1. diffusion of ruthenium along the Σ3 (112)[1$\bar{1}$0] symmetrical tilt grain boundary in face-centered cubic copper: DFT (PBEsol) (remark: the same calculation in r2SCAN missed its lab check; may depend on the cell's width) E$_m$(Ru_i) along [1$\bar{1}$0], interstitial or interstitialcy 1.00 eV